## tetragonal AgAlO$_2$ (110) [I$\bar{4}$2d], 8.7 Å film
LDA results
E$_{vac}$ − E$_{VBM}$: 6.20 eV